| Compound | Space group | Case | Theory | Remark | Result |
|---|---|---|---|---|---|
| Al3 As2 Ga3 Sb4 | P3m1, #156 | (10-10)-plane biaxial strain: -1.6% | optPBE-vdW | - | strain energy 4.909 meV per atom; average in-plane stress (tensile positive) -1.742 GPa |
| bcc Fe | - | (110) biaxial strain, ε_∥ = +3%, ε_⊥ = 0 | MACE-MPA-0 (machine-learned potential) | - | strain energy 30.91 meV per atom; average in-plane stress (tensile positive) 12.96 GPa |
| Pu4 S3 Se1 | Pm-3m, #221 | (001) biaxial strain, ε_∥ = +2.4%, ε_⊥ = 0 | SevenNet-l3i5 (machine-learned potential) | - | strain energy 14.07 meV per atom; average in-plane stress (tensile positive) 3.952 GPa |
| 27H-SiC | - | (0001) biaxial strain, ε_∥ = +1%, ε_⊥ = 0 | Tersoff (force field) | - | strain energy 3.756 meV per atom; average in-plane stress (tensile positive) 6.018 GPa |
| strontium chromium oxide (Sr3Cr2O8) | R-3m, #166 | +1.5% uniaxial deformation along [0001], cell otherwise fixed | MACE-MPA-0 (machine-learned potential) | - | strain energy 1.609 meV per atom; longitudinal stress in uniaxial tension (+) or compression (−) 2.298 GPa |
| Ba-Ir-Pt-In compound Ba2IrPtIn4 | Amm2, #38 | +2% uniaxial deformation along [010], cell otherwise fixed | GGA-PBEsol | - | strain energy 3.391 meV per atom; longitudinal stress in uniaxial tension (+) or compression (−) 2.173 GPa |
| HfPtGe | Pnma | +1% biaxial strain in the (010) plane | HSE | - | strain energy 3.118 meV per atom; average in-plane stress (tensile positive) 2.928 GPa |
| lead titanium bismuth selenide (Pb2TiBiSe6) | R-3, #148 | (0001) biaxial strain, ε_∥ = -3%, ε_⊥ = 0 | SevenNet-l3i5 (machine-learned potential) | - | strain energy 9.362 meV per atom; average in-plane stress (tensile positive) -1.999 GPa |
| Cd1 In2 O6 Si1 | R3, #146 | +3% uniaxial deformation along [0001] | r²SCAN | - | strain energy 6.488 meV per atom; longitudinal stress in uniaxial tension (+) or compression (−) 6.436 GPa |
| 3R β-CuCNS | - | -1.6% uniaxial deformation along [11-20] | MACE-MPA-0 (machine-learned potential) | - | strain energy 0.393 meV per atom; longitudinal stress in uniaxial tension (+) or compression (−) -0.463 GPa |
| C1 Ge6 Si1 | P3m1, #156 | (0001)-plane biaxial strain: -2.4% | PET-OMat-S (machine-learned potential) | - | strain energy 12.14 meV per atom; average in-plane stress (tensile positive) -4.068 GPa |
| Pt3 S1 Se5 | P31m, #157 | +1.5% uniaxial deformation along [11-20], cell otherwise fixed | vdW-DF3-opt1 | - | strain energy 2.240 meV per atom; longitudinal stress in uniaxial tension (+) or compression (−) 2.668 GPa |
| orthorhombic KCNS | - | +2% uniaxial deformation along [100] | GGA-PBEsol | - | strain energy 0.440 meV per atom; longitudinal stress in uniaxial tension (+) or compression (−) 0.406 GPa |
| magnesium cadmium oxide (MgCd3O4) | Pmmm, #47 | (001)-plane biaxial strain: -1.5% | r²SCAN | - | strain energy 4.379 meV per atom; average in-plane stress (tensile positive) -3.657 GPa |
| As2 Bi1 Te3 | P-3m1, #164 | [1-100]–[0001] shear strain: +2.4% | PET-MAD-S 1.6+D3(BJ) (machine-learned potential) | - | strain energy 1.323 meV per atom; stress in shear 0.624 GPa |
| nickel vanadium germanide (Ni4V2Ge5) | Ibam, #72 | +1% uniaxial deformation along [100] | PET-MAD-S 1.6 (machine-learned potential) | - | strain energy 0.656 meV per atom; longitudinal stress in uniaxial tension (+) or compression (−) 1.577 GPa |
| lead bismuth sulfide (PbBi2S4) | R-3m, #166 | (0001) biaxial strain, ε_∥ = -3%, ε_⊥ = 0 | rev-vdW-DF2 | - | strain energy 18.86 meV per atom; average in-plane stress (tensile positive) -3.997 GPa |
| Mo | Im-3m | -0.75% biaxial strain in the (111) plane | spline MEAM (force field) | - | strain energy 2.098 meV per atom; average in-plane stress (tensile positive) -2.839 GPa |
| U-Al compound UAl3 | Pm-3m, #221 | +1.5% uniaxial deformation along [001] | SevenNet-0 (machine-learned potential) | not the ground state | strain energy 1.055 meV per atom; longitudinal stress in uniaxial tension (+) or compression (−) 1.177 GPa |
| ε-Co | P4132, #213 | (001)-plane biaxial strain: -3.6% | GGA-PBEsol | doubtful | strain energy 33.15 meV per atom |
| lanthanum yttrium oxide (LaYO3) | P-6m2, #187 | (0001)-plane biaxial strain: -1.6% | MACE-MPA-0+D3(BJ) (machine-learned potential) | - | strain energy 7.206 meV per atom; average in-plane stress (tensile positive) -3.564 GPa |
| face-centered cubic Ag | - | (110) biaxial strain, ε_∥ = +1.5%, ε_⊥ = 0 | SevenNet-0 (machine-learned potential) | - | strain energy 4.691 meV per atom; average in-plane stress (tensile positive) 2.662 GPa |
| low-temperature monoclinic BaBiO3 | P21/c, #14 | [010]–[100] shear strain: +3.6% | PET-OMAD-S (machine-learned potential) | - | strain energy 3.881 meV per atom; stress in shear 2.059 GPa |
| potassium silver oxide (KAgO2) | Pmmm, #47 | (001)-plane biaxial strain: -3% | r²SCAN | - | strain energy 13.26 meV per atom; average in-plane stress (tensile positive) -4.449 GPa |
| strontium copper manganese germanide (SrCuMnGe2) | I-4m2, #119 | +3% uniaxial deformation along [001], cell otherwise fixed | MACE-MPA-0 (machine-learned potential) | - | strain energy 4.749 meV per atom; longitudinal stress in uniaxial tension (+) or compression (−) 2.479 GPa |
| Si | Ia-3, #206 | +3% uniaxial deformation along [110], cell otherwise fixed | GGA-PBEsol | - | strain energy 8.547 meV per atom; longitudinal stress in uniaxial tension (+) or compression (−) 4.937 GPa |
| 2H-CuAlO2 | P63/mmc | +0.5% biaxial strain in the (10-10) plane | SevenNet-0 (machine-learned potential) | - | strain energy 0.701 meV per atom; average in-plane stress (tensile positive) 2.174 GPa |
| lanthanum cobalt germanide (LaCoGe) | P4/nmm, #129 | (001) biaxial strain, ε_∥ = -2.25%, ε_⊥ = 0 | rVV10 | doubtful | strain energy 12.36 meV per atom |
| Cl1 Cu4 I3 | P-43m, #215 | (001)-plane biaxial strain: -1.5% | PET-OMAD-S+D3(BJ) (machine-learned potential) | - | strain energy 1.531 meV per atom; average in-plane stress (tensile positive) -0.673 GPa |
| Se5 Te3 W4 | P3m1, #156 | (0001)-plane biaxial strain: +2% | rev-vdW-DF2 | - | strain energy 9.323 meV per atom; average in-plane stress (tensile positive) 3.490 GPa |
| magnesium cadmium sulfide (MgCdS2) | P3m1, #156 | (10-10) biaxial strain, ε_∥ = +2%, ε_⊥ = 0 | PET-OMAD-S (machine-learned potential) | - | strain energy 7.176 meV per atom; average in-plane stress (tensile positive) 2.345 GPa |
| C18H8N4O2 | C2/m, #12 | +2% uniaxial deformation along [100] | r²SCAN+D3(BJ)-ATM | - | strain energy 0.124 meV per atom; longitudinal stress in uniaxial tension (+) or compression (−) 0.214 GPa |